We ran r²SCAN on Pt2AgS3 (P-3m1, no. 164) and found that its enthalpy of formation is -0.4 eV/atom.

When CsTlIn2Cl4 (P2/m, no. 10) is calculated with DFT-LDA (remark: doubtful: it includes the strain energy of another functional's geometry), the enthalpy of formation is -1.2 eV/atom.

We ran HSE on Mg3MoP4 (Pmn2_1, no. 31) and found that its enthalpy of formation is -0.3 eV/atom.

When CaAuAl6 (P4/mmm, no. 123) is calculated with MACE-MPA-0 (machine-learned potential), the enthalpy of formation is -0.3 eV/atom.

We ran GGA-PBEsol on Ti2N2S (P-3m1) and found that its enthalpy of formation is -1.5 eV/atom.

We ran OFR2 on Ru4Ni2Al3Ga3 (I4/mmm) and found that its enthalpy of formation is -0.5 eV/atom.

We ran OFR2 on W4Si3C (Fmm2) and found that its enthalpy of formation is 0.2 eV/atom.

We ran r2SCAN+D3(BJ) on Ba2AuAs (R3m, no. 160) (remark: doubtful: it includes the strain energy of another functional's geometry) and found that its enthalpy of formation is -1.0 eV/atom.

When LaFeCoP2 (I-4m2, no. 119) is calculated with HSE, the enthalpy of formation is -0.7 eV/atom.

When ordered HgSe0.25S0.5Te0.25 (Pm, no. 6) is calculated with r²SCAN, the enthalpy of formation is -0.2 eV/atom.

We ran RPA@r2SCAN on AlB2-type NbB2 and found that its enthalpy of formation is -0.7 eV/atom. Experimentally, it has a formation enthalpy of -246.9 kJ/mol, or -0.853 eV/atom (hexagonal).

We ran GGA-PBEsol on GaIn6P2As5 (R3m, no. 160) and found that its enthalpy of formation is -0.2 eV/atom.

We ran DFT-LDA on Ga2Al5As2Sb5 (R3m, no. 160) and found that its enthalpy of formation is -0.2 eV/atom.

We ran RPA@r2SCAN on K2AgSbO4 (I-4, no. 82) and found that its enthalpy of formation is -1.4 eV/atom.

We ran DFT-LDA on Pb3CdSe2Te2 (R3m, no. 160) and found that its enthalpy of formation is -0.4 eV/atom.

When TaNb2Ru (F-43m) is calculated with optB88-vdW (remark: doubtful: it includes the strain energy of another functional's geometry), the enthalpy of formation is -0.2 eV/atom.

When La2CuGa (Pmm2, no. 25) is calculated with HSE (remark: doubtful: it includes the strain energy of another functional's geometry), the enthalpy of formation is -0.4 eV/atom.

We ran DFT-LDA on AlGa2B2P5 (Imm2, no. 44) and found that its enthalpy of formation is -0.3 eV/atom.

We ran r²SCAN on MgCd2Zn2Se5 (I-4m2) and found that its enthalpy of formation is -0.9 eV/atom.

When CsAlC2S3O3 (P1) is calculated with PBEsol+D3(BJ), the enthalpy of formation is -1.2 eV/atom.

We ran HSE on KAg2PTe4 (I-42m, no. 121) and found that its enthalpy of formation is -0.3 eV/atom.

We ran HSE06+D3(BJ) on ordered GaTe0.25S0.75 (P3m1, no. 156) and found that its enthalpy of formation is -0.7 eV/atom.

We ran RPA@r2SCAN on ordered Sc0.75In0.25N (P-43m, no. 215) and found that its enthalpy of formation is -1.3 eV/atom.

We ran GGA-PBEsol on ZrMnAu4 (C2/m) and found that its enthalpy of formation is -0.3 eV/atom.